B2 RhAl (Pm-3m) was studied in LDA, where its DOS near E_F (about ±0.2 eV) equals 0.283 states/eV per atom, its average band velocity magnitude at E_F equals 5.544 10⁵ m/s, its polycrystalline shear modulus in the Voigt-Reuss-Hill approximation equals 103.6 GPa, its VRH-averaged elastic modulus E equals 269.7 GPa, its elastic stiffness c11 equals 332.3 GPa and its elastic stiffness c12 equals 173.5 GPa.
Within revPBE, TiNi (nitinol) (P4/nmm, no. 129) is found to have a DOS near E_F (about ±0.2 eV) of 1.184 states/eV per atom and an average band velocity magnitude at E_F of 2.266 10⁵ m/s.
Within PBEsol, ScC2 (P6/mmm) is found to have a DOS near E_F (about ±0.2 eV) of 0.338 states/eV per atom, an average band velocity magnitude at E_F of 6.507 10⁵ m/s, a polycrystalline shear modulus in the Voigt-Reuss-Hill approximation of 168.6 GPa, a VRH-averaged elastic modulus E of 415.8 GPa, an elastic stiffness c11 of 567.6 GPa and an elastic stiffness c12 of 136.8 GPa.
Within r2SCAN, B2 PdCu (Pm-3m, no. 221) (uniaxial strain ∥ [110]: +2%) (remark: doubtful) is found to have a DOS near E_F (about ±0.2 eV) of 0.583 states/eV per atom.
Within PBEsol, gallium-I (uniaxial strain ∥ [100]: -1%) is found to have a DOS near E_F (about ±0.2 eV) of 0.205 states/eV per atom, an average band velocity magnitude at E_F of 7.937 10⁵ m/s, a Drude ħω_p (rms average over x, y and z) of 6.083 eV and a ρ_0λ averaged over transport directions of 16.57 10⁻¹⁶ Ω m².
Within LAK, Ti2RuAl5 (P4/mmm, no. 123) (keeping the W2RuAl5 lattice) is found to have a DOS near E_F (about ±0.2 eV) of 0.743 states/eV per atom.
Measurements on VPt3 (phase not stated) find an ordered moment of 1 μB (for V, 1.7 K, atomically ordered). D022 VPt3 was studied in r2SCAN, where its DOS near E_F (about ±0.2 eV) equals 0.759 states/eV per atom, its average band velocity magnitude at E_F equals 3.780 10⁵ m/s, its spin polarization P close to the Fermi level equals 43.20 % and its maximum local spin moment equals 1.272 μB.
Within LDA, B20 PtAl (P213) is found to have a DOS near E_F (about ±0.2 eV) of 0.209 states/eV per atom.
Within PBE, hcp Hf (P63/mmc) is found to have a DOS near E_F (about ±0.2 eV) of 0.781 states/eV per atom, an average band velocity magnitude at E_F of 3.602 10⁵ m/s, a Drude ħω_p (rms average over x, y and z) of 4.250 eV, an in-plane Drude plasma frequency of 4.163 eV, a c-axis Drude plasma frequency of 4.418 eV and a ρ_0λ averaged over transport directions of 13.58 10⁻¹⁶ Ω m².
CaCu2Sb2 (P-3m1, no. 164) was studied in r2SCAN, where its DOS near E_F (about ±0.2 eV) equals 0.337 states/eV per atom, its Drude ħω_p (rms average over x, y and z) equals 4.301 eV, its in-plane Drude plasma frequency equals 4.300 eV, its c-axis Drude plasma frequency equals 4.303 eV, its ρ_0λ averaged over transport directions equals 18.90 10⁻¹⁶ Ω m² and its in-plane ρλ product equals 18.33 10⁻¹⁶ Ω m².
TaTiSi (P3m1) was studied in WC, where its DOS near E_F (about ±0.2 eV) equals 0.868 states/eV per atom and its average band velocity magnitude at E_F equals 3.163 10⁵ m/s.
SrCuP (P63/mmc, no. 194) was studied in r2SCAN, where its DOS near E_F (about ±0.2 eV) equals 0.072 states/eV per atom.
Within r2SCAN, Ti2Ga (P63/mmc, no. 194) is found to have a DOS near E_F (about ±0.2 eV) of 1.070 states/eV per atom.
ZrTiN2 (P-6m2, no. 187) (keeping the ZrMoN2 lattice) was studied in PBE, where its DOS near E_F (about ±0.2 eV) equals 0.404 states/eV per atom and its average band velocity magnitude at E_F equals 3.919 10⁵ m/s.
Within r2SCAN, AlCu (P4/nmm, no. 129) is found to have a DOS near E_F (about ±0.2 eV) of 0.229 states/eV per atom and an average band velocity magnitude at E_F of 9.336 10⁵ m/s.
CrB-type calcium monosilicide was studied in r2SCAN, where its DOS near E_F (about ±0.2 eV) equals 0.370 states/eV per atom, its Drude ħω_p (rms average over x, y and z) equals 2.701 eV and its ρ_0λ averaged over transport directions equals 31.82 10⁻¹⁶ Ω m².